Simulation summary

r2SCAN meta-GGA run on trigonal KZr₂S₂ (space group P3̄m1) (remark: the magnetic order is undecided) finished: maximum local magnetic moment = 0.08 μ_B, magnetization = 0.04 T, abs((N_↑ − N_↓)/(N_↑ + N_↓)) at EF = 45 %, E(lowest non-FM order) − E(FM) = 0.0 meV per magnetic atom
r2SCAN+rVV10, against HSE06's band edges run on tetragonal Li₂BeS₂ (space group P4̄m2), P_S center finished: donor depth below Ec = 2.57 eV, EA − EV = 1.53 eV, ionisation energy of the defect's deepest level with respect to the closer band edge = 1.53 eV